DFT results

Within HSE06, Ti vacancy in Ti3Sn7O20 (Cmmm) (site 2a at 0 0 0) (remark: further charges may be stable) is found to have a transition level above valence band (+2/+1) of 0.01 eV, a transition level below conduction band (+2/+1) of 3.69 eV, a transition level above valence band (+1/0) of 0.96 eV, a transition level below conduction band (+1/0) of 2.75 eV, a transition level above valence band (0/-1) of 1.75 eV and a transition level below conduction band (0/-1) of 1.95 eV.